DFT-LDA predicts that a freestanding sheet of scandium trichloride has an ionization potential of 8.4 eV.
r2SCAN meta-GGA predicts that a freestanding sheet of platinum(IV) selenide (uniaxially strained in-plane by +1%, normal to a shortest lattice vector) has an ionization potential of 5.9 eV.
r2SCAN+D4 gives a freestanding sheet of boron nitride an ionization potential of 6.0 eV.
r2SCAN+D3(BJ) gives a freestanding sheet of Bi$_2$SSb$_2$Te$_5$ (remark: doubtful) an ionization potential of 5.6 eV.
r2SCAN meta-GGA predicts that a sheet of BaSb2Te4 has an ionization potential of 5.6 eV.
HSE06 hybrid DFT predicts that a freestanding sheet of HSi$_3$ (in-plane strain: +2%, biaxial) has an ionization potential of 5.2 eV.
DFT (PBEsol) predicts that a freestanding sheet of Bi$_2$GeTe$_4$ (in-plane strain: +2%, biaxial) has an ionization potential of 5.3 eV.
DFT (PBE) predicts that a freestanding sheet of ordered MoS$_{0.5}$Se$_{1.5}$ (remark: doubtful) has an ionization potential of 5.3 eV.